{"compound": "cubic perovskite BaNbO3", "space_group": "#221", "system": "under an applied pressure of 6 GPa", "method": "optB88-vdW", "density of states within about 0.2 eV of the Fermi level [states/eV per atom]": 0.246}